Simulation summary

## MoGeSi (I4mm)
BEEF-vdW results
theoretical band gap: 0.00 eV

## BaAgBi (P6_3/mmc)
PET-OMAD-S (machine-learned potential) results
formation energy: -0.65 eV per atom